Task: estimate the HSE result for a neutral Mn antisite on the Co site in V6MnCo (space group P4/mmm) (calculated in a cell of 32 atoms).
Answer: DOS near EF (about ±0.4 eV) 0.711 states/eV per atom

Task: estimate the r2SCAN-L result for a Zn substitutional on Ge (next to 1 Ge, 4 Hf and 4 Ta) in Hf2Ta3Ge4 (space group P2_1/c) (1-in-16 replacement).
Answer: DOS near EF (about ±0.4 eV) 0.306 states/eV per atom

Task: estimate the LDA result for Cu substituting for Pd in Sc4RhPd2Ga (space group R-3m) (1 in 8).
Answer: DOS near EF (about ±0.4 eV) 0.653 states/eV per atom

Q: What does HSE give for a Sn substitutional on In (8-fold site) in ordered In0.5Al0.5As (space group Amm2) (1-in-12 replacement)?
A: The DOS near EF (about ±0.4 eV) is 0.282 states/eV per atom.